Computed values

At the DLPNO-CCSD(T)/CBS//B3LYP-D4 plus ωB97M-V/SMD solvation level, the rupture of the Si–O linkage of Si(OH)3-OH by HF acting together with H3O⁺ in water (3 additional explicit water molecules, 1 M preassociated etchant, associative pathway) (remark: this method missed its lab check) shows a Gibbs free energy of the product complex relative to the separated reactants at 25 °C of -12.4 kJ/mol.
At the HSE06 on r2SCAN+rVV10 geometries level, vacancy-compensated Y-doped HfO2 in the antipolar Pbca structure, 12.5% Y on cation sites, 3.12% V_O on O sites (εxx = εyy = +2% referred to the polar phase's (111) plane, this phase's own lowest-energy orientation, one SQS realization, Hf28Y4O62) (remark: not checked against measurements) shows a ΔE_HOMO relative to the polar Pca2_1 film, aligned at the anions of -0.09 eV and a CBO with respect to the polar Pca21 film, aligned at the anions of 0.17 eV.
At the r2SCAN + T-matrix and Boltzmann transport level, a carbon-on-oxygen substitution (C_O) in OZn (q = +4, C relaxed off-site to a vacancy–interstitial-like geometry, no electron–phonon scattering, defect density 1e20 cm⁻³) (remark: this method missed its lab check on dopants that give free carriers; the defect's scattering is probably a little low; rough, as an atom is too loosely held to be harmonic) shows a mean defect-induced phonon scattering rate at 1.5 THz of 110 ns⁻¹, a mean defect-induced phonon scattering rate at 2 THz of 140 ns⁻¹, a mean defect-induced phonon scattering rate at 3 THz of 160 ns⁻¹ and a mean defect-induced phonon scattering rate at 4 THz of 150 ns⁻¹.
At the r2SCAN on r2SCAN+rVV10 geometries level, a Pt atom (bonded to 4 C, and to 3 Ru of the surface) of intact adsorbed Pt(MeCp)Me3 on clean Ru(0001) (coverage = 0.99/nm2) (remark: partly dissociated, with a bond stretched by over 18%; at best metastable, as a reacted form is lower) shows a ground-state q_Bader(Pt) of 0.20 e, a QTAIM charge of Pt in the presence of the core hole, including the hole's charge of 0.20 e and a change in adsorbate Bader electron population from the ground state to the core-hole state (overestimates electron transfer) of 0.82.